When Ti2FeRu (Fm-3m) is calculated with r²SCAN, the calculated density is 7.71 g/cm3, the cohesive energy per atom is 5.60 eV/atom and the total DOS at the Fermi energy is 0.212 per eV per atom. We ran HSE06 on the nickel iron oxide NiFe2O4 (C2/m, no. 12) and found that its average volume per atom is 10.3 Å3/atom. We ran r²SCAN on the magnesium iridium oxide Mg3IrO5 (C2/m, no. 12) and found that its computed minimum direct band gap is 0.12 eV. When the ruthenium oxide Ru2O3 (Pbcn, no. 60) is calculated with r²SCAN, the heat of formation is -0.94 eV/atom. When the technetium osmium boride TcOsB4 (P-6m2, no. 187) is calculated with r²SCAN, the average volume per atom is 9.0 Å3/atom. When CdIn2SiAs4 (I-42m, no. 121) is calculated with r²SCAN+rVV10, the average volume per atom is 25.9 Å3/atom. We ran r²SCAN+rVV10 on the strontium yttrium antimonide Sr3Y2Sb4 (Pmc21, no. 26) and found that its heat of formation is -1.28 eV/atom. We ran r²SCAN+U+rVV10 on the copper iron scandium oxide CuFeSc2O5 (P-6m2, no. 187) and found that its average volume per atom is 11.9 Å3/atom.